First-principles data

Within HSE06, a Ti-for-C substitution in Si2CN4 (silicon carbodiimide nitride) (space group Aea2) (remark: a charge may not be stable; a further charge may be stable; the carriers may be the host's own; this method missed its lab check) is found to have a maximum stable charge state, q_max of 2 e and a lowest stable charge state of -4 e.
Interstitial Ta in cubic La2O3 (space group Ia-3) was studied in r2SCAN with HSE06 band edges (remark: a lower state may be missing), where its maximum stable charge state, q_max equals 5 e and its lowest stable charge state equals -1 e.
Within r2SCAN+rVV10 with HSE06 band edges, an Au-for-Ge substitution in Ge4Se3S (space group P-1) (an ordered alloy, on the 2i site with 1 S + 2 Se neighbours at a mean 2.53 Å) (remark: a further charge may be stable; this method missed its lab check) is found to have a maximum stable charge state, q_max of 0.00 e and a lowest stable charge state of -3 e.
A W interstitial defect in normal spinel magnesium aluminate was studied in DD-RSH-CAM (remark: a lower state may be missing; the guest may have taken a host atom's site; a further charge may be stable; this method missed its lab check), where its maximum stable charge state, q_max equals 6 e.
Within DD-RSH-CAM, a Ba-for-Zn substitution in zinc-blende ZnS (space group F-43m) is found to have a maximum stable charge state, q_max of 2 e and a lowest stable charge state of 0.00 e.
Within r2SCAN+rVV10 with HSE06 band edges, a Ca-for-Ga substitution in gallium aluminum antimonide GaAlSb2 (space group P-4m2) (an ordered alloy) (remark: this method missed its lab check) is found to have a maximum stable charge state, q_max of 0.00 e and a lowest stable charge state of -1 e.
Within dielectric-dependent range-separated hybrid r2SCAN, Re on Mo's site beside O on Te's site in free-standing monolayer 2H-MoTe2 is found to have a highest thermodynamically stable charge state of 1 e and a most negative stable charge state of -1 e.
A Ni-for-Si substitution in hafnon (hafnium silicate) was studied in HSE06 (remark: a charge may not be stable; the carriers may be the host's own; this method missed its lab check), where its maximum stable charge state, q_max equals 2 e.
Within DD-RSH-CAM, an Ir-for-In substitution in indium aluminum phosphide InAlP2 (space group P-4m2) (remark: a charge may not be stable) is found to have a maximum stable charge state, q_max of 2 e.
An Ar interstitial defect in cubic boron arsenide was studied in r2SCAN with HSE06 band edges (remark: the carriers may be the host's own; a lower state may be missing), where its maximum stable charge state, q_max equals 1 e and its lowest stable charge state equals 0.00 e.
Fe on Al's site in rhombohedral LaAlO3 (space group R-3c) was studied in r2SCAN with HSE06 band edges (remark: a further charge may be stable; this method missed its lab check), where its maximum stable charge state, q_max equals 2 e and its lowest stable charge state equals -1 e.
Within DD-RSH-CAM, a Ru interstitial defect in stibnite antimony trisulfide (remark: a lower state may be missing; a charge may not be stable; this method missed its lab check) is found to have a maximum stable charge state, q_max of 6 e.
Cd on Al's site in InAl3As4 (space group P-43m) (an ordered alloy) was studied in HSE06 (remark: not checked against measurements), where its maximum stable charge state, q_max equals 0.00 e and its lowest stable charge state equals -1 e.
B on Sr's site in Aurivillius-phase SrBi2Ta2O9 (space group Cmc21) was studied in r2SCAN with HSE06 band edges (remark: this method missed its lab check), where its maximum stable charge state, q_max equals 1 e and its lowest stable charge state equals 0.00 e.
Within DD-RSH-CAM, a C-for-Mg substitution in magnesium cadmium telluride Mg3CdTe4 (space group P-43m) (an ordered alloy) is found to have a maximum stable charge state, q_max of 2 e and a lowest stable charge state of -3 e.
Within HSE06, a Ni interstitial defect in magnesium zinc selenide MgZnSe2 (space group P-4m2) (an ordered alloy) (remark: a lower state may be missing; a further charge may be stable; this method missed its lab check) is found to have a maximum stable charge state, q_max of 2 e and a lowest stable charge state of 0.00 e.